Crystal; Symmetry; System; Method; Result
(112̄0)-oriented ordered Ga₀.₅Al₀.₅As surface; P3m1, #156; 8.0 Å thin film; HSE06; EA 3.67 eV
NbTiS₄; Pmn2₁, #31; -; PET-MAD-S 1.6 (machine-learned potential); formation energy per atom -1.26 eV atom⁻¹
(111)-oriented vacancy-ordered double perovskite cesium hexachlorotitanate surface; -; 11.8 Å thin film; PET-MAD-S 1.6 (machine-learned potential); surface energy γ 0.08 J/m^2
thallium tetrafluoroaluminate; I4/mcm, #140; neutral Tl vacancy (V_Tl), 24 atoms per supercell; r²SCAN; largest atomic spin magnetic moment 0.224 Bohr magnetons